[vdW-DF-cx] Cu2V3 (Fmmm): computed band gap = 0.0 eV
[DFT (r2SCAN)] MoV2O6 (P42/mnm), (100) surface, 9.3 Å film: density of states within about 0.2 eV of the Fermi level = 0.255 states/eV per atom, spin polarisation near the Fermi level = 99.94 %
[DFT (PBEsol)] Th2Ge (I4/mcm): volume = 27 Å³/atom
[GFN1-xTB (tight binding)] SnGe2C4Si (I-4): volume = 12 Å³/atom
[LDA+U] BaMnF4 (Cmc21), (010) surface, 15.1 Å film (remark: not the ground state): ionization energy = 5.0 eV
[r²SCAN+rVV10] CoZr3Ge2 (Pnma), (001) surface, 15.6 Å film (remark: doubtful: it includes the strain energy of another functional's geometry): surface energy = 2.1 J/m2
[DFT (r2SCAN)] GaPt2Ti2Sb (I-42d), (110) surface, 6.4 Å film: surface energy = 1.8 J/m2
[DFT (r2SCAN)] Ga4CuPd3Y2 (P-4m2), neutral Y-site vacancy, 30-atom cell: mean outward shift of the defect site's first shell of neighbours = -0.004 Å, largest shift of a host atom = 0.125 Å
[r²SCAN+rVV10] ZnCoSr2O2Se2 (Cm), neutral O interstitial, 32-atom cell: computed widest gap near the Fermi level = 1.054 eV, computed gap between filled and empty levels = 1.054 eV
[HSEsol] hafnium(IV) sulfide (HfS2) (R-3m), two-dimensional (2D) nanosheet, 2 layers: computed band gap = 1.9 eV; vs lab value: bulk HfS2 (P-3m1): band gap 1.96 eV (indirect)
[optPBE-vdW] NiRh3 (I4/mmm), (100) surface, 5.6 Å film: work function = 5.2 eV
[DFT (LDA)] NiFe2Mn (P3m1), (11-20) surface, 7.3 Å film: work function = 3.9 eV
[BEEF-vdW] Ir4ScY3 (P4/mmm), neutral Sc-site vacancy, 32-atom cell (remark: doubtful): density of states within about 0.4 eV of the Fermi level = 0.397 states/eV per atom
[HSE12] Sn3ZrS5BrTe2 (Cm), far pair: density of states within about 0.4 eV of the Fermi level = 0.201 states/eV per atom
[vdW-DF2] V2CGe (R3m), neutral C-site vacancy, 28-atom cell, from the pure elements (remark: doubtful: it includes the strain energy of another functional's geometry): formation energy = 1.4 eV
[rVV10] CoCrGe (P63/mmc): density of states within about 0.4 eV of the Fermi level = 1.059 states/eV per atom, spin polarisation near the Fermi level = 13.40 %, largest spin moment on one atom = 1.954 μB